Q: What does PBE+D3(BJ) give for InBAsSb (#160)?
A: The formation energy from the elements is 0.14 eV/atom.

Task: estimate the PET-OMAD-S (machine-learned potential) result for a sheet of W₃S₅Se.
Answer: formation energy from the elements -0.85 eV/atom

Q: What does DFT-PBE give for Nb₂Se₈I (#97)?
A: The formation energy from the elements is -0.59 eV/atom.

Task: estimate the PET-OMat-S (machine-learned potential) result for Co₂Rh (#140).
Answer: formation energy from the elements 0.39 eV/atom

Q: What does DFT-PBEsol give for ordered Hf₀.₅Zr₀.₅N (#187)?
A: The formation energy from the elements is -1.94 eV/atom.

Task: estimate the DFT-PBE result for TaNbO5 (P1) (P1 order with 67% unlike pairs).
Answer: formation energy from the elements -2.75 eV/atom

Q: What does DFT-PBEsol give for GaZnInO₄ (#160)?
A: The formation energy from the elements is -1.70 eV/atom.

Q: What does optB86b-vdW give for Nb₃SnS₈ (#44) (remark: doubtful: it includes the strain energy of another functional's geometry)?
A: The formation energy from the elements is -0.90 eV/atom.

Task: estimate the optB88-vdW result for WSnSe4 (P3m1).
Answer: formation energy from the elements -0.19 eV/atom

Task: estimate the LAK result for In5AsSb4 (P4/mmm) (remark: doubtful: it includes the strain energy of another functional's geometry).
Answer: formation energy from the elements 0.28 eV/atom

Task: estimate the DFT-r2SCAN result for PbSi₅Ge₆ (#25) (remark: doubtful: it includes the strain energy of another functional's geometry).
Answer: formation energy from the elements 0.09 eV/atom

Q: What does DFT-PBEsol give for Ge₁₅C (#38) (remark: doubtful: it includes the strain energy of another functional's geometry)?
A: The formation energy from the elements is 0.15 eV/atom.

Q: What does r2SCAN+rVV10 give for Sn2SSe (P4/mmm) (remark: doubtful: it includes the strain energy of another functional's geometry)?
A: The formation energy from the elements is -0.45 eV/atom.

Task: estimate the DFT-PBEsol result for blue gold (AuIn₂).
Answer: formation energy from the elements -0.25 eV/atom
Measurements on it find a formation enthalpy of -18 kcal/mol (298.15 K).

Task: estimate the DFT-PBE result for ZrSiO4 (Pmc21).
Answer: formation energy from the elements -3.01 eV/atom
Experimentally, ZrSiO4 (zircon, I41/amd) has a formation enthalpy of -2023.8 kJ/mol (298 K).

Q: What does DFT-PBE give for Pb4Sn2Ta2O13 (Imm2) (remark: doubtful: it includes the strain energy of another functional's geometry)?
A: The formation energy from the elements is -1.91 eV/atom.